Compound	Space group	Case	Theory	Result	experiment
MnAgAu	Pnma, no. 62	transition: Curie	PBE force theorem	paramagnetic Curie temperature θp (force theorem) 879 K; force-theorem magnon bandwidth 152 meV; spin-wave stiffness D from the magnetic force theorem 309 meV Å²	-
Eu2RhPd2Si3	Amm2, no. 38	-	r2SCAN	bulk modulus B0 104 GPa	-
Be2Al2S5	C2/c, no. 15	-	HSE06	computed E_gap 3.07 eV	-
manganese(III) fluoride	C2/m, no. 12	-	r2SCAN+U	density ρ 3.87 g/cm^3; decomposition energy ΔEd (compound minus competing phases) 99 meV per atom	MnF3 (triclinic, distorted rhombohedral, P-1): density 3.66 g/cm³ (powder, X-ray diffraction)
Ni3CoO4	R-3m	-	HSE06	computed minimum direct band gap 4.37 eV	-
ThNH	R-3m, no. 166	-	r2SCANh	average volume per atom 15.2 Å³ per atom	-
Mn2Fe2O5	Cmcm, no. 63	-	r2SCAN+U	average volume per atom 10.4 Å³ per atom	-
Cs2SnO2F2	I4/mmm, no. 139	-	r2SCAN+rVV10	ΔHf -2.41 eV per atom	-
CoBe2	Fd-3m, no. 227	-	PBE	density ρ 5.17 g/cm^3; decomposition energy ΔEd (compound minus competing phases) 12 meV per atom; cohesive energy per atom 4.41 eV per atom; total DOS at the Fermi energy 0.67 per eV per atom	-
CsCr2F6	C2/m, no. 12	-	PBE+U	maximum magnetic moment on an individual atom 3.12 μB; magnetization 0.53 T; energy by which FM order is favored over the best competing order 2 meV per magnetic atom	-
magnesium sulfide	Pm-3n, no. 223	-	r2SCANh	magnetic moment 0.00 μB/atom	-
TlLuMg3S5	P2/m, no. 10	-	r2SCAN+rVV10	computed minimum direct band gap 1.99 eV	-
Cs4Cu4Fe3S8	I222	-	r2SCAN	magnetic moment 0.21 μB/atom	-
Li4Zn2Si3	I-4, no. 82	-	r2SCAN	density ρ 3.10 g/cm^3; cohesive energy per atom 2.82 eV per atom	-
KSnI3	Cmcm	-	HSE06	computed minimum direct band gap 2.49 eV; computed band gap with SOC 2.17 eV	-
BaSr2RuO6	P2_1, no. 4	-	r2SCAN	magnetic moment 0.00 μB/atom	-